Computed values

Mg2MnIr5B2 (space group P4/mbm) / r2SCAN / shear modulus G: 115 GPa / modulus of elasticity: 294 GPa / negative ratio of transverse to axial strain: 0.28 / volumetric mass density: 14 g/cc / hydrostatic bulk modulus: 221 GPa / universal anisotropy factor AU: 0.24
Hf3ZrPt4 (space group Pm) / r2SCAN / shear modulus G: 56.7 GPa / modulus of elasticity: 155 GPa / negative ratio of transverse to axial strain: 0.36 / volumetric mass density: 15.6 g/cc / hydrostatic bulk modulus: 184 GPa / universal anisotropy factor AU: 0.70
La2Ag2GeSi (space group P3m1) / r2SCAN / shear modulus G: 43.1 GPa / modulus of elasticity: 109 GPa / negative ratio of transverse to axial strain: 0.26 / volumetric mass density: 6.89 g/cc / hydrostatic bulk modulus: 74.0 GPa / universal anisotropy factor AU: 0.31
Cu7Ge (space group Fm-3m) / r2SCAN / shear modulus G: 47.8 GPa / modulus of elasticity: 130 GPa / negative ratio of transverse to axial strain: 0.36 / volumetric mass density: 9.05 g/cc / hydrostatic bulk modulus: 154 GPa / universal anisotropy factor AU: 2.4
La2Mg3Ni2Zn (space group Cm) / r2SCAN / shear modulus G: 20.7 GPa / modulus of elasticity: 55.6 GPa / negative ratio of transverse to axial strain: 0.34 / volumetric mass density: 5.23 g/cc / hydrostatic bulk modulus: 58.1 GPa / universal anisotropy factor AU: 4.1
ZrNbMoIr (space group F-43m) / r2SCAN / shear modulus G: 99.4 GPa / modulus of elasticity: 259 GPa / negative ratio of transverse to axial strain: 0.30 / volumetric mass density: 11.5 g/cc / hydrostatic bulk modulus: 220 GPa / universal anisotropy factor AU: 0.41
C10H16ClN (space group P21) / r2SCAN+rVV10 / shear modulus G: 3.7 GPa / modulus of elasticity: 9.9 GPa / negative ratio of transverse to axial strain: 0.33 / volumetric mass density: 1.15 g/cc / hydrostatic bulk modulus: 9.9 GPa / universal anisotropy factor AU: 0.69
YMgNiZn (space group F-43m) / r2SCAN / shear modulus G: 34.2 GPa / modulus of elasticity: 89.2 GPa / negative ratio of transverse to axial strain: 0.30 / volumetric mass density: 5.43 g/cc / hydrostatic bulk modulus: 75.6 GPa / universal anisotropy factor AU: 0.07
CsCl-type HfPt / r2SCAN / shear modulus G: 36.5 GPa / modulus of elasticity: 103 GPa / negative ratio of transverse to axial strain: 0.41 / volumetric mass density: 17 g/cc / hydrostatic bulk modulus: 193 GPa / universal anisotropy factor AU: 0.59
AgNiSe3 (space group C2/m) / r2SCAN / shear modulus G: 24.0 GPa / modulus of elasticity: 64.8 GPa / negative ratio of transverse to axial strain: 0.35 / volumetric mass density: 6.61 g/cc / hydrostatic bulk modulus: 69.9 GPa / universal anisotropy factor AU: 0.65
RhCu5Zn6 (space group Cmmm) / r2SCAN / shear modulus G: 44.7 GPa / modulus of elasticity: 121 GPa / negative ratio of transverse to axial strain: 0.36 / volumetric mass density: 8.90 g/cc / hydrostatic bulk modulus: 142 GPa / universal anisotropy factor AU: 4.3
Na6ZnS4 (space group P63mc) / r2SCAN / shear modulus G: 16.2 GPa / modulus of elasticity: 41.9 GPa / negative ratio of transverse to axial strain: 0.30 / volumetric mass density: 2.34 g/cc / hydrostatic bulk modulus: 34.1 GPa / universal anisotropy factor AU: 0.07